First-principles data

orthorhombic AlAu4Ca2GaMg2 [C222] (biaxially strained by -4.5% in the (010) plane) was studied in PBEsol, where its minimum optical phonon frequency ω_min at the Γ point (imaginary modes negative) equals 15.97 cm^-1.
TiHfCu2Ge4 [P4mm] (on the lattice of TiTaCu2Ge4) was studied in r2SCAN, where its mean nearest-neighbor separation equals 2.541 Å and its average distance from the Hf site to its 12 nearest neighbors equals 2.865 Å.
Within optB88-vdW, Ti6Mn4FeRu [I4/mmm] is found to have a density of states within about 0.4 eV of the Fermi energy of 0.897 states/eV per atom, a spin polarisation in the vicinity of the Fermi level of -27.00 % and a largest single-site spin moment (m_max) of 0.656 Bohr magnetons.
NbVFe [Imma] (+2.4% biaxial strain in the (010) plane) was studied in r2SCAN (remark: doubtful), where its d_max from Nb to its first coordination shell equals 3.024 Å and its strain perpendicular to the (010) plane equals -1.918 %.
Within mBJ, K2O [Pnma] is found to have a calculated minimum vertical band gap of 4.779 eV.
KB2SbO6 [R-3] was studied in r2SCAN, where its effective mass of electrons equals 0.81 m_e.
orthorhombic GeNbSiTi [Pmm2] was studied in PET-MAD-S 1.6 (machine-learned potential) (remark: doubtful: it relaxed to a cell whose proportions differ from the given one's by over 8%), where its formation energy from the elements equals -0.38 eV per atom.
antifluorite dimagnesium carbide (+2.25% biaxial (110) strain at constant perpendicular cell length) was studied in LDA, where its energy difference ΔE with respect to the unstrained lattice equals 9.920 meV/atom and its average in-plane stress (σxx + σyy)/2 (tensile > 0) equals 5.222 GPa.